Simulation summary

| Compound | Space group | System | Theory | Elastic strain energy [meV/atom] | Uniaxial tensile stress (negative in compression) [GPa] |
|---|---|---|---|---|---|
| Nb$_3$WO$_8$ | C2/m, monoclinic | +1.5% uniaxial strain parallel to [010] | PBEsol | 2.174 | 4.013 |